Computed values

Task: estimate the r2SCAN+rVV10 result for one Nb atom on free-standing pristine monolayer GaS (at the transition state for passing through) (remark: the top is a crossing of two electronic states; the highest hop lies on one face, not in the crossing).
Answer: distance from the sheet's mid-plane 3.75 Å, Bader charge of Nb 0.76 e, shortest Nb-S distance 2.48 Å, shortest Nb-Ga distance 2.69 Å and deformation energy of the sheet 0.32 eV

Q: What does DD-PBE0 on HSE06 geometries give for nitrogen-site antimony in β-silicon nitride (space group P6_3/m, no. 176) (charge -3, spin 1/2, on the N site with 3 Si at a mean 1.74 Å, about C1 symmetry, nucleus: Si with 2 N at 1.78 to 1.79 Å, 1 Sb at 2.39 Å and 1 Si at 2.40 Å, 2.39 Å from the atom with the most spin) (remark: this charge is never the stable one; the isotropic part lacks core polarization)?
A: The isotropic ²⁹Si hyperfine coupling a is -110 MHz and the axial ²⁹Si hyperfine coupling b (A∥ = a + 2b) is -7.38 MHz.

Task: estimate the LAK on r2SCAN geometries result for SiGe (F-43m) with Bi on 3.7% of the Si sites (8.7×10²⁰ cm⁻³) (ordered alloy, periodic array of neutral dopants, at the undoped r2SCAN lattice, no spin-orbit coupling) (remark: the same calculation in HSE06 missed its lab check; the Fermi level is uncertain).
Answer: Fermi level above the valence band edge 1.299 eV

Task: estimate the harmonic transition-state theory on RPBE//rev-vdW-DF2 result for HN(CH3)2* decomposition to N(CH3)2* + H* over Mo/N-terminated β-Mo2N(001).
Answer: log10 of the forward rate constant in s⁻¹ (200 °C) 2.8, log10 of the forward rate constant in s⁻¹ (300 °C) 4.7, log10 of the forward rate constant in s⁻¹ (400 °C) 6.0, log10 of the backward rate constant in s⁻¹ (300 °C, per site at unit coverages) 4.6 and log10 of the reaction probability per collision from the gas (300 °C) -8.4

Q: What does RPBE give for the bcc Mo(110) / Ti-terminated C49 TiSi2(010) junction (listed from the bottom up, matched at 9:5 surface cells, strained by up to 1.5%, close-packed rows parallel) (remark: the same calculation in r2SCAN missed its lab check; an idealized interface)?
A: The work of adhesion (between the lower Mo and the upper TiSi2) is 3.40 J/m².

Q: What does optB88-vdW//rev-vdW-DF2 give for Al–ligand bond cleavage on Al-terminated RuAl(100) (Al(CH3CH(CH2)CH3)F* → AlF* + CH3CH(CH2)CH3*) (remark: this method puts whole depositions too far uphill)?
A: The reaction energy (each species adsorbed separately) is 0.34 eV.

Q: What does r2SCAN+rVV10 give for the etch step (*CH2)2(*O)SiF + H(g) → (*CH2)(*O)SiF• + *CH3 (H• breaking the Si-C back bond, from the C side; CH2 in place of two of the site's O neighbours) on OH-covered SiO2 (101) surface (α-cristobalite model) with 4.9 (Si-O)3Si-OH groups per nm² (1.63 nm² supercell)?
A: The Bader charge of the reacting Si atom at the transition state is 2.71 e, the Bader charge of the reacting C atom at the transition state is -1.08 e and the Bader charge of the reacting H atom at the transition state is -0.06 e.

Q: What does HSE06 on r2SCAN geometries give for an O atom (bonded to 3 Ga and 1 Zn; to 2 Ga and 1 Zn without the defect; 3.88 Å from the defect) at an O vacancy holding one H (charge -1; as H on metal; the missing O was bonded to 1 In and 2 Ga; nearest metals Ga at 1.6 Å, Ga at 2.2 Å, In at 2.5 Å, Ga at 2.7 Å and Ga at 3.5 Å) in In-Ga-Zn oxide (amorphous, 2:3:1 metal atomic ratio) (remark: such values missed their lab check; a learned potential made the glass; it may ionize in a larger cell; metals trap two of the electrons, and in HSE06 such forms are almost never as stable as charge +1; the sign means little, as η is near 1)?
A: The quadrupole coupling C_Q of ¹⁷O is 2.44 MHz.

Q: What does RPBE//rev-vdW-DF2 give for the reaction Rh(acac)3* → Rh(acac)2* + acac* on Si-terminated MnP-type RhSi(011) (axes b < a < c) precovered with 2.5 N(CH3)2 per nm² (1.58 nm² cell, acac: acetylacetonate) (remark: a lower path may have been missed; the reactant is unbound in this method, so this means little)?
A: The activation barrier from the adsorbed reactant is 3.17 eV.

Task: estimate the r2SCAN on r2SCAN+rVV10 geometries result for a C atom (in CO; bonded to O, and to Ni of the surface) of reacted CO2 (split into O (on Al and Ni) and CO (on Ni)) on bare NiAl(110) (coverage 1.08 per nm²) (remark: other products may be lower).
Answer: Bader charge of C (ground state) 0.91 e, Bader charge of C (with the core hole, counting its charge) 0.20 e and adsorbate's gain of Bader electrons with the core hole (which overstates the charge transfer) 1.10

Q: What does CCSD(T)//ωB97X-D3(BJ) give for the gas-phase dissociative ionization e⁻ + (CF3)2CHOH → CF3CH(CF2)OH + F⁺ + 2 e⁻ (parent molecule: hexafluoroisopropanol)?
A: The thermochemical threshold energy at 0 K is 22.67 eV.

Task: estimate the r2SCAN+rVV10 result for germanium-site scandium in rhombohedral germanium telluride.
Answer: distance from the Sc atom to its nearest neighbour, Te (charge +1) 2.95 Å and displacement of the Sc atom from the lattice site (charge +1) 0.35 Å

Task: estimate the LAK on r2SCAN geometries result for an O atom (bonded to 2 In and 2 Zn at 2.03 to 2.25 Å) in amorphous In-Ga-Zn oxide (In:Ga:Zn = 2:1:2) (defect-free, quenched sample 4) (remark: such values missed their lab check; a learned potential made the glass; the sign means little, as η is near 1).
Answer: quadrupole coupling C_Q of ¹⁷O 2.95 MHz

Task: estimate the r²SCAN result for polar o-HfO2 with 9.38% of the cations replaced by Co and 4.69% of the O sites left vacant as compensation (cell relaxed to zero stress, single Hf29Co3O61 SQS, all units switched together via the tetragonal structure) (remark: the same calculation in r2SCAN+rVV10 missed its lab check; real films switch at far lower fields).
Answer: intrinsic coercive field from the path's steepest slope (forward) 7.9 MV/cm and intrinsic coercive field from the path's steepest slope (backward) 5.7 MV/cm

Q: What does CCSD(T)//ωB97X-D3(BJ) give for gaseous SiHCl (name: chlorosilylene) (remark: not checked against measurements)?
A: The vertical electron affinity is 0.96 eV and the anion vertical detachment energy is 1.27 eV.

Task: estimate the harmonic transition-state theory on RPBE//rev-vdW-DF2 result for OH* + * → H* + O* on Ru(10-11), with * a surface site.
Answer: log10 of the forward rate constant in s⁻¹ (200 °C) 6.8, log10 of the forward rate constant in s⁻¹ (300 °C) 7.8, log10 of the forward rate constant in s⁻¹ (400 °C) 8.6 and log10 of the backward rate constant in s⁻¹ (300 °C, per site at unit coverages) 2.0

Task: estimate the HSE06 on r2SCAN geometries result for an O atom (bonded to 2 In and 2 Zn; 2.66 Å from the defect) at an O vacancy holding one H (charge +1; as H on metal; the missing O was bonded to 2 In, 1 Ga and 1 Zn; nearest metals Ga at 2.0 Å, Zn at 2.2 Å, In at 2.4 Å, In at 2.6 Å and In at 2.8 Å) in In-Ga-Zn oxide (amorphous, 4:1:1 metal atomic ratio) (remark: such values missed their lab check; a learned potential made the glass).
Answer: quadrupole coupling C_Q of ¹⁷O 3.11 MHz

Task: estimate the PBE0-D3(BJ)/SMD//B3LYP-D4 result for the Hf-O bond-breaking reaction in wet etching of Hf silicate by aqueous HCl (cluster model HfF3-OSi(OH)3) (microsolvated by 3 additional waters, etchant at 1 mol L⁻¹ with its components already associated, alternative to the lowest-energy path found, new group first adds to the metal) (remark: this method missed its lab check; the metal has fewer neighbors than in many solids, so may react far more easily than its film; the metal may hold too few waters; ωB97M-V's barriers on metals are below measured ones; forms with a further bridge, which can be much lower, were left out).
Answer: Gibbs energy barrier at 25 °C (largest rise from the reactants or any minimum reached first) 35.4 kJ/mol

Task: estimate the RPBE//rev-vdW-DF2 result for hydrogen loss from adsorbed Si2H6 (Si2H6* → SiH3SiH2* + H*) on the Si/Ti-terminated C54-TiSi2(131) slab with bulk axes a < b < c.
Answer: activation barrier from the adsorbed reactant 0.00 eV and energy of the transition state relative to the gas-phase reactant -0.67 eV

Q: What does DD-PBE0 give for self-trapped holes (a peroxide at charge +2) in amorphous InGaZnO4 (cooled at 270 K/ps) (mean over sites at the top of the valence band, Fermi level at the conduction band minimum, against the perfect film) (remark: a learned potential made the glass; not checked against measurements, and a related check on crystals missed)?
A: The formation energy (charge +2) is 4.40 eV.

Task: estimate the r2SCAN+rVV10 result for a single Cu adatom on TiN(111), with a full layer of O in the places of the next N (remark: an idealized termination).
Answer: distance to the nearest O atom (at its lowest site) 2.02 Å, height above the clean surface's outermost atom (at its lowest site) 1.14 Å, Bader charge (at its lowest site) 0.80 e and magnitude of its Hirshfeld spin moment (at its lowest site) 0.00 μB

Task: estimate the harmonic transition-state theory on RPBE//rev-vdW-DF2 result for SiOC(CH3)(CHC(CH3)(O))_ad → acac_ad + Si_ad on molybdenum (110) (acac: acetylacetonate) (remark: the saddle has no imaginary mode on a rigid slab).
Answer: log10 of the forward rate constant in s⁻¹ (200 °C) 13.0, log10 of the forward rate constant in s⁻¹ (300 °C) 13.1, log10 of the forward rate constant in s⁻¹ (400 °C) 13.1 and log10 of the backward rate constant in s⁻¹ (300 °C, per site at unit coverages) 2.9

Task: estimate the r²SCAN result for molybdenum diffusion via vacancies in ZrN (zirconium nitride) (space group Fm-3m, no. 225) (at a Zr lattice site with a paired Zr vacancy, rich limits bounded by the pure elements or by spontaneously forming vacancies, no competing compounds included) (remark: this method missed its lab check; diffusion in real samples may be far faster).
Answer: activation energy of diffusion with equilibrium vacancies (Zr-rich) 6.00 eV and activation energy of diffusion with equilibrium vacancies (N-rich) 3.78 eV

Q: What does transition-state theory on HSE06-D3(BJ)//r2SCAN+rVV10 give for the reaction SiH2Cl2(g) → SiH2Cl* + Cl* (dissociative adsorption) at the two atoms of one dimer (bare Si and bare Si) on chlorine-passivated (2×1) reconstruction of the silicon (001) surface, outside the reaction site (2.36 nm² supercell) (remark: r2SCAN+rVV10 missed its lab check on barriers)?
A: The log10 of the rate of crossing the barrier in s⁻¹ (from the gas at 1 Torr, per free site, 800 °C) is 4.1, the log10 of the rate of crossing the barrier in s⁻¹ (from the gas at 1 Torr, per free site, 1000 °C) is 3.8, the log10 of the rate constant of crossing the barrier in s⁻¹ (from the adsorbed state, 400 °C) is 11.3, the log10 of the rate constant of crossing the barrier in s⁻¹ (from the adsorbed state, 600 °C) is 11.5, the log10 of the rate constant of crossing the barrier in s⁻¹ (from the adsorbed state, 800 °C) is 11.7 and the log10 of the rate constant of crossing the barrier in s⁻¹ (from the adsorbed state, 1000 °C) is 11.8.

Task: estimate the r2SCAN+rVV10 result for Sc-substituted wurtzite AlN (4.17% cation-site substitution) (stress-free, Al46Sc2N48 SQS supercell, one configuration).
Answer: mean Bader charge of Al 2.50 e, mean Bader charge of Sc 1.88 e and mean Bader charge of N -2.47 e

Q: What does RPBE//rev-vdW-DF2 give for Ni(cyclo[CCHCHCHCH]) adsorbed on Ni/Si-terminated NiSi(111) (remark: the same calculation in rev-vdW-DF2 missed its lab check)?
A: The formation energy (against Ni(s), CH4(g) and H2(g)) is 5.86 eV.

Task: estimate the harmonic transition-state theory on r2SCAN+rVV10//rev-vdW-DF2 result for Ir(C2H5)(CO)3(a) → Ir(CO)3(a) + C2H5(a) on the iridium (111) surface (remark: the same calculation in rev-vdW-DF2 missed its lab check on barriers; the barrier may be far too high, as the path may not begin at the reactant's lowest pose).
Answer: log10 of the backward rate constant in s⁻¹ (300 °C, per site at unit coverages) 0.5

Task: estimate the LAK on r2SCAN geometries result for an O atom (neighbours Ga at 1.82 Å (which has 3 O), Zn at 1.89 Å (4 O), Zn at 1.91 Å (4 O); 2.72 Å from the defect) at an O vacancy (charge +1; the missing O was bonded to 1 Ga and 3 Zn; nearest metals Ga at 1.8 Å, Zn at 1.9 Å, Zn at 2.3 Å, Zn at 2.7 Å and Zn at 3.0 Å) in In-Ga-Zn oxide (amorphous, 1:3:6 metal atomic ratio) (remark: not checked against measurements; a learned potential made the glass; this form is never the stable one in HSE06).
Answer: isotropic ¹⁷O hyperfine coupling -47.1 MHz, principal ¹⁷O hyperfine value (smallest in size) -34.0 MHz, principal ¹⁷O hyperfine value (middle in size) -34.4 MHz and principal ¹⁷O hyperfine value (largest in size) -72.9 MHz

Q: What does r2SCAN+rVV10 give for the reaction SiHCl3(g) → SiCl3* + H* (dissociative adsorption; SiCl3 goes to the Ge atom and H to the Si atom) at neighbouring atoms of two dimers in one row (bare Si and bare Ge) on clean silicon (001) surface with a 2×1 reconstruction (2.36 nm² supercell) (remark: not checked against measurements)?
A: The adsorption energy before reaction (negative if bound) is -0.40 eV.

Q: What does r2SCAN+rVV10 give for a single Ru adatom on W(110) covered by one pseudomorphic Au layer (remark: the added element's arrangement is assumed)?
A: The distance to the nearest Au atom (at its lowest site) is 2.61 Å, the height above the clean surface's outermost atom (at its lowest site) is 1.88 Å, the Bader charge (at its lowest site) is 0.35 e and the magnitude of its Hirshfeld spin moment (at its lowest site) is 2.72 μB.

Q: What does r2SCAN+rVV10 give for a w-Al0.67Sc0.33N(0001) capacitor (W(110) electrodes, shorted, V = 0) (film thickness: 8 cation planes, alloy order: zigzag minority-cation chains, electrodes: bcc W strained to the film, interfaces: abrupt, single domain) (remark: not checked against measurements)?
A: The out-of-plane electric field in the film (negative if it opposes the polarization) is 2.9 MV/cm.

Task: estimate the rev-vdW-DF2 result for Mg substituting for one Rh atom in the first layer of the Rh(111) surface.
Answer: height of Mg above the clean surface's top atoms 0.42 Å, displacement of Mg from the lattice site 0.42 Å, distance from Mg to the nearest Rh 2.75 Å, Bader charge of Mg 1.45 e and largest displacement of a host atom 0.03 Å